With ωB97X-D3(BJ), we obtain for gaseous Zr(OtBu)4 (name: tetrakis(tert-butoxo)zirconium) a Zr-O distance (center to ligand) of 1.930 Å, a smallest O-Zr-O angle of 109 degrees and a largest O-Zr-O angle of 110 degrees.

Calculations on the second transition state for Zr–O bond cleavage in Zr(OH)3-OZr(OH)3 (ZrO2 cluster model) by H2SO4 in aqueous solution (3 further explicit waters, etchant at 1 mol/L, its parts already together, a path on which the metal first binds the new group; at this point: H transfer) with B3LYP-D4/C-PCM yield a Zr-O distance (bond to the leaving group) of 2.362 Å and a magnitude of the imaginary frequency of 614 cm-1.